Simulation summary

A N_{O} center (site 6 of 7) in ordered W0.75Mo0.25O3 in Cm, No. 8 (8.33% N doping) was studied in DFT-LDA, where its total magnetic moment per cell equals 1 μ_B and its maximum spin magnetic moment on a single atom equals 0.481 μ_B.
A neutral Br_{Pb} center in PbBr2 in P6_3mc, No. 186 (24-atom host supercell) was studied in rev-vdW-DF2, where its total magnetic moment per cell equals 3.002 μ_B and its maximum spin magnetic moment on a single atom equals 0.929 μ_B.